Simulation summary

formula & space group & system & theory & remark & result & expt. \\
\hline
Sn4MgS5 & I4/m & - & SOGGA & doubtful: the cell is unstable against strain in DFT & Hill shear modulus 20.71 GPa; Young's modulus E in the Hill approximation 55.45 GPa; elastic stiffness constant C11 124.2 GPa; elastic stiffness constant C12 29.51 GPa; elastic stiffness constant C13 16.60 GPa; elastic stiffness constant C33 141.9 GPa & - \\
ZnPt4Co & P4/mmm & - & vdW-DF2 & - & density of electronic states g(E) within roughly 0.2 eV on either side of the Fermi level 0.718 states/eV per atom; spin polarization around the Fermi energy -39.84 %; largest local magnetic moment (spin contribution) 1.900 Bohr magnetons & - \\
TiSc3O & Pm-3m & - & DFT-LDA & not the ground state; doubtful & volume per atom 16.3 Å^3/atom & - \\
PdIr5 & P4/mmm & on the lattice of Pt5Pd & r²SCAN & - & avg. NN distance r_NN 2.733 Å; average distance from the Ir site to its 12 nearest neighbors 2.772 Å & - \\
ordered Ge0.2Si0.8 & Imm2 & - & GGA-PBEsol & - & theoretical bandgap energy 0.35 eV & Ge0.2Si0.8 (alloy, amorphous): optical gap 1.62 eV (film, hydrogenated (a-Si1-xGex:H), glow discharge) \\
Ti3Sc2N4 & P-3m1 & - & GGA-PBEsol & - & R at 589 nm 33.24 %; RI at 589 nm 2.084; 589 nm extinction coefficient 1.725; RI at 193 nm 2.140; 193 nm extinction coefficient 1.741 & - \\
Co3Ir & Imm2 & -1.6% biaxial strain in the (001) plane & PBEsol+DMFT & - & highest long-lived on-site d-electron moment in the paramagnetic (PM) phase 0.605 Bohr magnetons; largest instantaneous d-electron local moment 1.577 Bohr magnetons; ratio of the quasiparticle effective mass to the band mass 1.865 & - \\
C4H8N10O8 & P-1 & - & r2SCAN+D3(BJ) & - & wavenumber of the lowest-lying optical phonon at the Brillouin zone centre (negative if imaginary) 52.63 cm⁻¹ & - \\
Pd2Ge3Si & Aem2 & - & PET-OMat-S (machine-learned potential) & - & bulk modulus K 108 GPa & - \\
SnMgNa2SSe3 & Cm & - & DFT-LDA & - & volume per atom 27.9 Å^3/atom & - \\
B19 WIr & Pmma & +1.2% uniaxial strain along [001] & r²SCAN & doubtful & Fermi-surface average of v_F 5.504 10⁵ m/s & - \\
SnGe & F-43m & - & GGA-PBEsol & - & aggregate compressional wave velocity V_P 4.100 km/s; S-wave velocity of the polycrystalline material 2.353 km/s; Debye temperature from elastic constants 254.4 K & - \\